Calculated properties

We ran HSE on a Ti substitutional on Cr (6-fold site) in C1 Cr3 Nb3 [No. 227] (sublattice concentration 1/12) and found that its substitution energy E_sub is -0.80 eV.
When the neutral Nb vacancy (site 2 of 4) in Ir1 Nb6 W1 [No. 38] (32-atom host supercell, chemical potentials taken from the elemental phases) is calculated with r2SCAN+SOC (remark: doubtful: it includes the strain energy of another functional's geometry), the ΔEf is 2.43 eV.
We ran r2SCAN+SOC on Nb substituting for Zr (next to 6 S) in a sheet of Hf3Zr2S8Te2 (1 in 4) and found that its electron work function is 5.17 eV.
When the Ba1 Se3 Ti1 (11-20) surface [No. 156] (slab thickness = 6.8 Å) is calculated with HSE, the conduction band minimum below the vacuum level is 3.40 eV.
When Hf3 N1 [No. 182] is calculated with LDA (remark: doubtful: it includes the strain energy of another functional's geometry), the formation energy per atom is -1.14 eV per atom.
When a neutral Sr vacancy (site 2 of 3) in Ba2Sr8Mg [P4/mmm] (33-atom cell) is calculated with r²SCAN, the electronic density of states near the Fermi level (within about 0.4 eV) is 1.437 states/eV per atom.
When a vanadium substitutional on Mo in Mo1 Nb3 [No. 225] (sublattice concentration 1/8) is calculated with HSE, the electronic density of states near the Fermi level (within about 0.4 eV) is 0.954 states/eV per atom.
We ran r²SCAN on a (110) surface slab of Li1 Ni2 Si1 (~10 Å thick) and found that its electron work function is 4.02 eV.
We ran SOGGA11 on a Sn substitutional on Au in A15 Ta₃Au (sublattice concentration 1/16) and found that its electronic density of states near the Fermi level (within about 0.4 eV) is 1.064 states/eV per atom.
We ran AM05 on Mg2ZnCdS3Se [P4/mmm] and found that its B0 is 76 GPa.
When the neutral Cs vacancy in As2 Cs1 Na1 Pt1 [No. 15] (30-atom host supercell, chemical potentials taken from the elemental phases) is calculated with HSE (remark: doubtful: it includes the strain energy of another functional's geometry), the ΔEf is 1.83 eV.
When Mg substituting for In in AgInSe2 [R-3m] (1 in 7) is calculated with HSE, the calculated largest energy gap near the Fermi level is 0.297 eV and the calculated HOMO-LUMO gap is 0.000 eV. Experiment gives undoped AgInSe2 (I-42d) a band gap of 1.23 eV (approximate value).